{"compound": "monoclinic AuOCl", "space_group": "P21/c, no. 14", "method": "r²SCAN+rVV10", "net magnetization [μB/atom]": 0.0}
{"compound": "triclinic Tl3AsTe3", "space_group": "P1, no. 1", "method": "r²SCAN+rVV10", "wavenumber of the lowest optical phonon at the Γ point [cm^-1]": 21, "maximum phonon frequency ω_max at Γ (with NAC) [cm^-1]": 201}